First-principles data

Formula & Symmetry & Case & Method & Remark & Result \\
\hline
ordered Cd₀.₅Zn₀.₅O & R3m & - & CAM-B3LYP & - & computed largest energy gap near the Fermi level 4.301 eV; computed E_LUMO − E_HOMO 4.301 eV \\
Sc₃Pd₄Ag intermetallic & R3̄m & Ni replacing Pd (Ni_Pd) (next to 3 Ag, 6 Pd and 5 Sc), on 1 of 16 sublattice sites & WC & doubtful: it includes the strain energy of another functional's geometry & substitution energy E_sub 0.9 eV \\
Cs2NbBr2I4 & C2/m & (110) surface, 6.8 Å film & TASK & - & computed band gap E_g 0.0 eV \\
6R-TaS₂ & R3m & Fe replacing Ta (Fe_Ta) (site 1 of 2), on 1 of 8 sublattice sites & HSE06 & doubtful: it includes the strain energy of another functional's geometry & substitution energy E_sub 2.6 eV \\